## aqueous conversion of [VO(C6H5O2)(OH)2] (tetrahedral, singlet, ligand bound by 1 phenolic O, protonated at phenolic O) to [VO(C6H4O2)(OH)(H2O)2] (octahedral, singlet, ligand bound by 2 phenolic O), balanced by liquid water; ligand, in any protonation state: catecholate
LC-ωPBE-D3(BJ)/SMD//B3LYP-D4 with no outer waters results
remark: not checked against measurements
standard Gibbs energy change at 25 °C: 33.0 kJ/mol